First-principles data

orthorhombic IrRh2Y5 (Pbam) / r2SCAN / interband ε2 (3 eV): 15 / interband ε2 (5 eV): 6.4
YZrRu (P-62m) / r2SCAN / interband ε2 (0.5 eV): 81 / interband ε2 (0.75 eV): 36 / interband ε2 (1 eV): 31 / interband ε2 (1.25 eV): 26 / interband ε2 (1.5 eV): 25 / interband ε2 (2 eV): 25